Calculated properties

| compound | space group | theory | result |
|---|---|---|---|
| Ba3InSn8 | P3m1 | DFT-r2SCAN | zz component of the In electric-field-gradient tensor in its principal axis system -2.69 ×10²¹ V/m²; In quadrupolar asymmetry parameter ηQ 0.00; absolute value of eQV_zz/h at the indium nucleus 50.3 MHz; highest nuclear quadrupole resonance frequency of indium 8.38 MHz |
| Hf3ZrAl2 | Fmm2 | DFT-r2SCAN | zz component of the Zr electric-field-gradient tensor in its principal axis system 6.97 ×10²¹ V/m²; Zr quadrupolar asymmetry parameter ηQ 0.14; absolute value of eQV_zz/h at the zirconium nucleus 29.7 MHz; highest nuclear quadrupole resonance frequency of zirconium 8.87 MHz; zz component of the Al electric-field-gradient tensor in its principal axis system 1.42 ×10²¹ V/m²; Al quadrupolar asymmetry parameter ηQ 0.23 |
| Zr2TiN3 | Immm, No. 71 | DFT-r2SCAN | zz component of the Zr electric-field-gradient tensor in its principal axis system -1.27 ×10²¹ V/m²; Zr quadrupolar asymmetry parameter ηQ 0.38; absolute value of eQV_zz/h at the zirconium nucleus 5.42 MHz; highest nuclear quadrupole resonance frequency of zirconium 1.58 MHz; zz component of the Ti electric-field-gradient tensor in its principal axis system 1.17 ×10²¹ V/m²; Ti quadrupolar asymmetry parameter ηQ 0.30 |
| La3Co2In4 | P-6, No. 174 | DFT-r2SCAN | zz component of the La electric-field-gradient tensor in its principal axis system 2.79 ×10²¹ V/m²; La quadrupolar asymmetry parameter ηQ 0.26; absolute value of eQV_zz/h at the lanthanum nucleus 13.9 MHz; highest nuclear quadrupole resonance frequency of lanthanum 2.96 MHz |
| LiBiO3 | Pccn | DFT-r2SCAN | zz component of the Li electric-field-gradient tensor in its principal axis system -0.09 ×10²¹ V/m²; Li quadrupolar asymmetry parameter ηQ 0.70; absolute value of eQV_zz/h at the lithium nucleus 0.087 MHz; highest nuclear quadrupole resonance frequency of lithium 0.047 MHz; zz component of the Bi electric-field-gradient tensor in its principal axis system -8.77 ×10²¹ V/m²; Bi quadrupolar asymmetry parameter ηQ 0.47 |
| PdC6N4H8Cl2 | P-1, No. 2 | r2SCAN+rVV10 | zz component of the Cl electric-field-gradient tensor in its principal axis system 18.6 ×10²¹ V/m²; Cl quadrupolar asymmetry parameter ηQ 0.16; absolute value of eQV_zz/h at the chlorine nucleus 36.8 MHz; highest nuclear quadrupole resonance frequency of chlorine 18.5 MHz |
| BaScGe | P4/nmm | DFT-r2SCAN | zz component of the Ba electric-field-gradient tensor in its principal axis system 2.35 ×10²¹ V/m²; Ba quadrupolar asymmetry parameter ηQ 0.00; absolute value of eQV_zz/h at the barium nucleus 13.4 MHz; highest nuclear quadrupole resonance frequency of barium 6.69 MHz; zz component of the Sc electric-field-gradient tensor in its principal axis system 4.03 ×10²¹ V/m²; Sc quadrupolar asymmetry parameter ηQ 0.00 |
| LiTlPo | P4/nmm, No. 129 | r2SCAN+rVV10 | zz component of the Li electric-field-gradient tensor in its principal axis system 0.027 ×10²¹ V/m²; Li quadrupolar asymmetry parameter ηQ 0.00; absolute value of eQV_zz/h at the lithium nucleus 0.026 MHz; highest nuclear quadrupole resonance frequency of lithium 0.013 MHz; zz component of the Tl electric-field-gradient tensor in its principal axis system -3.00 ×10²¹ V/m²; Tl quadrupolar asymmetry parameter ηQ 0.00 |
| Rb2Cu2ZrSe4 | C2/m, No. 12 | r2SCAN+rVV10 | zz component of the Rb electric-field-gradient tensor in its principal axis system -4.23 ×10²¹ V/m²; Rb quadrupolar asymmetry parameter ηQ 0.04; absolute value of eQV_zz/h at the rubidium nucleus 13.6 MHz; highest nuclear quadrupole resonance frequency of rubidium 6.82 MHz; zz component of the Cu electric-field-gradient tensor in its principal axis system 1.42 ×10²¹ V/m²; Cu quadrupolar asymmetry parameter ηQ 0.81 |
| Yb2CuOsO6 | C2/m, No. 12 | r2SCAN+U | zz component of the Cu electric-field-gradient tensor in its principal axis system -9.67 ×10²¹ V/m²; Cu quadrupolar asymmetry parameter ηQ 0.13; absolute value of eQV_zz/h at the copper nucleus 51.4 MHz; highest nuclear quadrupole resonance frequency of copper 25.8 MHz |
| Ba4GaON3 | Pbca, No. 61 | DFT-r2SCAN | zz component of the Ga electric-field-gradient tensor in its principal axis system 20.6 ×10²¹ V/m²; Ga quadrupolar asymmetry parameter ηQ 0.19; absolute value of eQV_zz/h at the gallium nucleus 85.2 MHz; highest nuclear quadrupole resonance frequency of gallium 42.9 MHz; zz component of the O electric-field-gradient tensor in its principal axis system 1.51 ×10²¹ V/m²; O quadrupolar asymmetry parameter ηQ 0.65 |
| Sc6CBi2 | Fm-3m, No. 225 | DFT-r2SCAN | zz component of the Sc electric-field-gradient tensor in its principal axis system -8.19 ×10²¹ V/m²; Sc quadrupolar asymmetry parameter ηQ 0.00; absolute value of eQV_zz/h at the scandium nucleus 43.5 MHz; highest nuclear quadrupole resonance frequency of scandium 9.33 MHz; zz component of the C electric-field-gradient tensor in its principal axis system 0.00 ×10²¹ V/m²; zz component of the Bi electric-field-gradient tensor in its principal axis system 0.00 ×10²¹ V/m² |
| Rb2KZnCl5 | I4/mcm, No. 140 | r2SCAN+rVV10 | zz component of the Rb electric-field-gradient tensor in its principal axis system -4.41 ×10²¹ V/m²; Rb quadrupolar asymmetry parameter ηQ 0.14; absolute value of eQV_zz/h at the rubidium nucleus 14.2 MHz; highest nuclear quadrupole resonance frequency of rubidium 7.14 MHz; zz component of the K electric-field-gradient tensor in its principal axis system -0.63 ×10²¹ V/m²; K quadrupolar asymmetry parameter ηQ 0.00 |
| AgOs2O2Br6 | Cm, No. 8 | r2SCAN+rVV10 | zz component of the Ag electric-field-gradient tensor in its principal axis system 3.95 ×10²¹ V/m²; Ag quadrupolar asymmetry parameter ηQ 0.83 |
| Tl2AgF8 | C2/m, No. 12 | DFT-r2SCAN | zz component of the Tl electric-field-gradient tensor in its principal axis system 9.62 ×10²¹ V/m²; Tl quadrupolar asymmetry parameter ηQ 0.94; zz component of the Ag electric-field-gradient tensor in its principal axis system 19.7 ×10²¹ V/m²; Ag quadrupolar asymmetry parameter ηQ 0.28 |
| GaSnON | Pca21 | r2SCAN+rVV10 | zz component of the O electric-field-gradient tensor in its principal axis system -8.16 ×10²¹ V/m²; O quadrupolar asymmetry parameter ηQ 0.33; absolute value of eQV_zz/h at the oxygen nucleus 5.05 MHz; highest nuclear quadrupole resonance frequency of oxygen 1.49 MHz; zz component of the N electric-field-gradient tensor in its principal axis system -1.11 ×10²¹ V/m²; N quadrupolar asymmetry parameter ηQ 0.22 |